CdGe$_{3}$I$_{8}$ (R$\bar{3}$m) by LDA → volume 34.0 Å³ per atom
HfNb$_{3}$PtIn (P1) by rMS-RPBEl → density of states within about 0.4 eV of the Fermi level 0.809 states/eV per atom
InGa5P6 (P31m) by SCAN+rVV10 → hole mass (harmonic mean over directions) 0.263 m_e
TiMoSe$_{4}$ (P$\bar{6}$m2) by GFN1-xTB (tight binding) (remark: doubtful: it relaxed to a cell whose proportions differ from the given one's by over 8%) → volume 19.8 Å³ per atom
In2Al3Sb5 (I-4m2) by PET-OMAD-S (machine-learned potential) → volume 31.2 Å³ per atom
C (Fd$\bar{3}$m), -1.5% (110) biaxial strain by GFN1-xTB (tight binding) → energy relative to the unstrained cell 11.11 meV/atom, mean in-plane stress, positive in tension -21.85 GPa
Ge$_{2}$P$_{2}$Te$_{5}$ (P$\bar{3}$m1), keeping the Ge$_{2}$As$_{2}$Te$_{5}$ lattice by LDA → lowest optical phonon at the zone centre (negative if imaginary) -89.22 cm⁻¹
Hf$_{2}$Ti$_{2}$CN (Cmmm) by HSE06 → computed band gap 0.00 eV
Ta2AsP (R3m) by PBEsol → elastic constant C13 182.8 GPa, elastic constant C33 265.7 GPa, elastic constant C44 135.7 GPa, Drude plasma energy (mean over directions) 4.564 eV, Drude plasma energy (in the basal plane) 4.737 eV, resistivity times mean free path, ρλ (mean over directions) 12.54 10⁻¹⁶ Ω m²
Cd$_{5}$SSe$_{4}$ (I$\bar{4}$) by r²SCAN+D3(BJ)-ATM → computed smallest direct gap 1.154 eV
V$_{2}$WRu (Fm$\bar{3}$m), at p = 3 GPa by HSE06 → density of states within about 0.2 eV of the Fermi level 0.211 states/eV per atom, mean Fermi velocity 3.502 10⁵ m/s
CaCoAlSi$_{2}$ (I$\bar{4}$m2) by MACE-MPA-0 (machine-learned potential) → shear modulus (Hill average) 60.94 GPa, Young's modulus (Hill average) 154.3 GPa, elastic constant C11 165.6 GPa, elastic constant C12 62.10 GPa, elastic constant C13 83.53 GPa, elastic constant C33 215.4 GPa